First-principles data

| Formula | Symmetry | Functional | Theoretical E_gap [eV] |
|---|---|---|---|
| cubic potassium magnesium phosphide KMgP | P-43m | HSEsol | 1.88 |
| monoclinic As4 Mn5 Se2 Sr3 | Cm | r2SCAN+rVV10 | 0.70 |